{"compound": "Nb2AgC", "space_group": "R-3m", "method": "GAM", "softest optical mode frequency at q = 0 (negative if unstable) [cm⁻¹]": 68.56}
{"compound": "tetragonal IrTi₂", "space_group": "I4/mcm", "system": "lattice fixed to that of Zr₂Ir", "method": "PBEsol+DMFT", "largest lasting magnetic moment of any d shell in the paramagnetic regime [Bohr magnetons]": 0.290, "highest instantaneous on-site magnetic moment of the d electrons [Bohr magnetons]": 1.626, "effective mass enhancement": 1.327}
{"compound": "tetragonal Mg₄CsAs₃", "space_group": "P4/mmm", "method": "SCAN+rVV10", "calculated Eg (direct) [eV]": 1.621}
{"compound": "orthorhombic Cu₂Nb", "space_group": "Immm", "method": "MS-PBEl", "average volume per atom [Å³ per atom]": 13.7}